{"compound": "hydroxylated monoclinic ZrO2(-111), with 4.5 bridging OH per nm²", "system": "surface Zr atom (bonded to 6 O, and to N of the adsorbate; 1.5 Å below the adsorbate-free surface's top heavy atom) beside the adsorbed product of the step O-Zr(NMe2)3* + H2O → O-Zr(NMe2)2(OH)* + HNMe2 (earlier: Zr(NMe2)4 binds at O-H and loses NMe2 as HNMe2), coverage 0.75 per nm²", "method": "HSE06 ΔSCF on r2SCAN+rVV10 geometries", "remark": "its lab check passed, but had no case like this; its calibration, in a metal, may not carry over; the product may have lower forms; less sure for a transition metal in a compound", "EB(Zr 3d5/2) (adsorbate-free surface E_vac = 0, calibrated to one experimental line) [eV]": 186.05}